{"compound": "TiFeCuIn", "space_group": "F-43m", "method": "PBEsol", "remark": "not the ground state", "C12 [GPa]": 124.1, "C44 [GPa]": 79.18, "largest local magnetic moment (spin contribution) [Bohr magnetons]": 1.528, "Poisson's ratio (Voigt–Reuss–Hill average)": 0.345, "longitudinal wave velocity of the polycrystalline aggregate [km s⁻¹]": 4.974, "transverse elastic wave velocity in the polycrystal [km s⁻¹]": 2.417}